First-principles data

r2SCAN+rVV10 predicts that a neutral Si vacancy in Cr2Si2O7 in C2/m (33-atom cell) (remark: not the ground state) has a M_tot per cell of 14 μB and a largest single-site spin moment (m_max) of 2.456 μB.
GGA-PBEsol gives the point defect P_O (site 6 of 8) in Al₂NbO₈Ta in Cm (P doping level: 6.25%) a M_tot per cell of 1 μB and a largest single-site spin moment (m_max) of 0.287 μB.
PBEsol+SOC predicts that the point defect Ir_Cu in cubic tricopper nitride (1 of 24 replaced) (remark: doubtful) has a M_tot per cell of 0.341 μB, a largest single-site spin moment (m_max) of 0.194 μB and a maximum absolute local orbital moment of 0.093 μB.
PBEsol+SOC gives V substituting for Cd (next to 3 S and 1 Te) in MgCd2STe2 in P3m1 (1 in 8) (remark: doubtful: the moment doesn't fit the electron count, so bands are partly filled on this k-mesh) a M_tot per cell of 2.891 μB, a largest single-site spin moment (m_max) of 2.399 μB and a maximum absolute local orbital moment of 0.067 μB.
GGA-PBEsol predicts that the point defect P_O (site 5 of 8) in BaHf₂O₅ in C2/m (1 of 30 replaced) has a M_tot per cell of 1 μB and a largest single-site spin moment (m_max) of 0.471 μB.
GGA-PBEsol predicts that Pb substituting for La in hexagonal La2O3 in P-3m1 (1 in 18) has a M_tot per cell of 0.999 μB and a largest single-site spin moment (m_max) of 0.202 μB.
r²SCAN predicts that the point defect Ga_Zn in F₆MgRb₂Zn in P4/mmm (1 of 4 replaced) has a M_tot per cell of 1 μB and a largest single-site spin moment (m_max) of 0.509 μB.
DFT-LDA predicts that the point defect As_Te in Li₂O₆PdTe in R3 (1 of 4 replaced) has a M_tot per cell of 0.937 μB and a largest single-site spin moment (m_max) of 0.074 μB.
r2SCAN+D3(BJ)-ATM predicts that a neutral H interstitial in Rb2ScInCl6 in R-3 (30-atom cell) has a M_tot per cell of 1 μB.
r²SCAN predicts that the point defect W_V in AgCs₂S₄V in Fddd (1 of 4 replaced) has a M_tot per cell of 1.011 μB and a largest single-site spin moment (m_max) of 0.421 μB.
rSCAN predicts that the neutral point defect Liᵢ in YF₃ (yttrium(III) fluoride) in P-3c1 (supercell of 24 atoms) has a M_tot per cell of 1 μB and a largest single-site spin moment (m_max) of 0.254 μB.
r²SCAN gives the point defect Li_Zn in TiZn₄Zr in F-43m (1 of 16 replaced) (remark: doubtful) a M_tot per cell of 10.35 μB.
optB88-vdW gives Ir substituting for Co (site 3 of 3) in Mn3Co5Ni2 in P4/mmm (20% Ir) (remark: not the ground state; doubtful) a M_tot per cell of 8.758 μB and a largest single-site spin moment (m_max) of 1.873 μB.
B3LYP gives the neutral point defect Sb_In (site 7 of 8) in AsIn₄P₂Sb in Pm (supercell of 32 atoms) (remark: doubtful) a M_tot per cell of 0.500 μB and a largest single-site spin moment (m_max) of 0.066 μB.
r²SCAN gives the point defect Bi_Ca in CaINSr in R3m (1 of 7 replaced) a M_tot per cell of 1 μB and a largest single-site spin moment (m_max) of 0.114 μB.
r²SCAN predicts that the neutral point defect V_Cs in BaCsH₆Ir in F-43m (supercell of 72 atoms) has a M_tot per cell of 1 μB and a largest single-site spin moment (m_max) of 0.147 μB.